Calculated properties

- α-quartz SiO2(0001) with a surface F density of 9.7 nm⁻², etch step (*O)SiF3 + CH3F(g) → *OCH3 + SiF4(g) (CH3F breaking the last Si-O back bond; once the site has reacted with 1 HF), 1.44 nm² cell: HSE06-D3(BJ)//r2SCAN+rVV10 with a CCSD(T) cluster correction (remark: r2SCAN+rVV10 missed its lab check on barriers; a barrierless path may exist; a higher saddle may lie on the way; other bonds change too; the saddle covers only a later part of the step) activation energy from the adsorbed state 3.44 eV, TS energy relative to isolated reactants 3.22 eV, overall energy barrier (largest increase from any state to a subsequent one, including desorption) 3.44 eV